DFT results

α-aluminium oxide (space group R-3c), Ca_Al–Ge_Al complex, charge 0, atom: Ca with 6 O at 2.07 to 2.33 Å, part of the defect; r²SCAN ΔSCF (remark: such values missed their lab check, which had only other elements); core-level Ca 2p binding-energy shift (relative to Ca on Al's site at charge -1): 0.58 eV; initial-state part of the Ca 2p shift (relative to Ca on Al's site at charge -1): 0.60 eV; final-state (screening) part of the Ca 2p shift (relative to Ca on Al's site at charge -1): -0.02 eV